First-principles data

crystal  symmetry  case  theory  strain energy [meV atom⁻¹]  average in-plane stress (tensile positive) [GPa]
In2PAs  R3m  +3% biaxial strain in the (0001) plane  PET-OMat-S (machine-learned potential)  17.43  3.119